First-principles data

Zr3Mn2Fe (P4/mmm)
functional: r2SCAN meta-GGA
magnetic moment at the Mn site: 3.64 μB
magnetic moment at the Fe site: 1.80 μB